amorphous form of InGaZnO₄, O atom (bonded to 1 In, 1 Ga and 1 Zn; to 1 In, 1 Ga and 2 Zn without the defect; 3.12 Å from the defect) at an O vacancy holding one H (charge +1; as H on metal; the missing O was bonded to 2 In and 1 Zn; nearest metals In at 2.1 Å, In at 2.1 Å, Zn at 2.3 Å, Ga at 2.9 Å and Zn at 3.1 Å); r2SCAN meta-GGA (remark: not checked against measurements; a learned potential made the glass; the structure isn't a minimum in HSE06; without the cell's charged background, about 0.2 eV higher per unit of positive charge; with the core hole its sign may differ); ΔEB(O 1s, initial state) with respect to the pristine-film O average: -0.14 eV; defect-induced initial-state shift in the O 1s binding energy of the same atom: -0.12 eV